First-principles data

At the r²SCAN level, Mg2STe (R3m) shows a lattice constant a of 4.269 Å, a lattice constant c of 21.10 Å, a density of 3.115 g/cm³ and a mean distance to the nearest neighbour of 2.539 Å.
At the OFR2 level, La2Pd2GeAs (P-6m2) (at 2 GPa) shows a calculated band gap of 0.0 eV.
According to HSE, Ag4Au2TaNbS8 (P-4m2) has a volume of 28 Å³ per atom.
According to HSE, Al2GaP3 (#119) (+1% biaxial strain in the (001) plane) has a calculated smallest direct gap of 2.472 eV.
At the rMS-RPBEl level, ZnPt3CaSr (#160) (at 5 GPa) shows a volume of 18 Å³ per atom.
According to GGA-PBEsol, Cd4Pt2InAl (P-6m2) has a lowest optical phonon at the zone centre (negative if imaginary) of 50.58 cm⁻¹.
At the HSE06+D3(BJ) level, Hg4Br5ClI2 (Fmm2) shows a hole mass (harmonic mean over directions) of 0.755 m_e and a highest zone-centre vibration of the computed cell of 237.2 cm⁻¹.
At the WC level, 2H delafossite CuYO2 shows a volume of 15 Å³ per atom.